{"compound": "reaction TaBr5* → TaBr4* + Br* on Al-terminated Al3Ta(110) precovered with 7.2 CH3 per nm²", "system": "simulation cell of 1.4 nm² in the surface plane", "method": "r2SCAN+rVV10//rev-vdW-DF2", "remark": "the same calculation in rev-vdW-DF2 missed its lab check on clean surfaces' barriers; the layer has a lower arrangement that the search missed; the layer rearranges into a lower form than its reference; no saddle was found on the path; it binds differently on the clean surface", "energy of the proposed path's top less that on the clean surface, both relative to the gas [eV]": 2.41}
{"compound": "the reaction Al(CH3)2Cl* → Al(CH3)2* + Cl* on Al/Ir-terminated IrAl(110) precovered with 7.8 Cl per nm²", "system": "1.02 nm² cell", "method": "optB88-vdW//rev-vdW-DF2", "remark": "the same calculation in rev-vdW-DF2 missed its lab check on clean surfaces' barriers; the layer rearranges into a higher form than its reference, and a lower one may exist; no saddle was found on the path; the clean surface's value is doubtful", "energy of the proposed path's top less that on the clean surface, both relative to the gas [eV]": 3.49}
{"compound": "reaction Ir(CH2CHCH2)* → Ir* + CH2CHCH2* on Si-terminated IrSi(011) (axes b < a < c) precovered with 15.3 Si per nm²", "system": "simulation cell of 1.57 nm² in the surface plane", "method": "r2SCAN+rVV10//rev-vdW-DF2", "remark": "the same calculation in rev-vdW-DF2 missed its lab check on clean surfaces' barriers; the surface itself rearranges; the layer is metastable; the clean surface was searched harder than the layer; no saddle was found on the path", "energy of the proposed path's top less that on the clean surface, both relative to the gas [eV]": -3.18}
{"compound": "elementary step O2* → 2O* on Ir(211) in the presence of 1.6 acac* per nm²", "system": "1.82 nm² cell, acac: acetylacetonate", "method": "RPBE//rev-vdW-DF2", "remark": "the layer has a lower arrangement that the search missed; the search may have missed a lower arrangement of the layer; no saddle was found on the path; the clean surface's cell may differ in width", "energy of the proposed path's top less that on the clean surface, both relative to the gas [eV]": -0.07}
{"compound": "reaction Ni(CO)4* → Ni(CO)3* + CO* on the Al/Ni termination of NiAl(110) precovered by C2H5 at 2.1 per nm²", "system": "simulation cell of 0.94 nm² in the surface plane", "method": "rev-vdW-DF2", "remark": "this method missed its lab check on clean surfaces' barriers; the clean surface was searched harder than the layer; no saddle was found on the path; the clean surface's value is doubtful", "energy of the proposed path's top less that on the clean surface, both relative to the gas [eV]": 0.10}
{"compound": "reaction Mo((CH3)3CN)2Cl2* → Mo((CH3)3CN)2Cl* + Cl* on Mo(110) precovered with 9.1 NH per nm²", "system": "simulation cell of 1.75 nm² in the surface plane", "method": "rev-vdW-DF2", "remark": "this method missed its lab check on clean surfaces' barriers; the layer has a lower arrangement that the search missed; the barrier may be far too high, as the path may not begin at the reactant's lowest pose; no saddle was found on the path; the clean surface's value is doubtful", "energy of the proposed path's top less that on the clean surface, both relative to the gas [eV]": 2.35}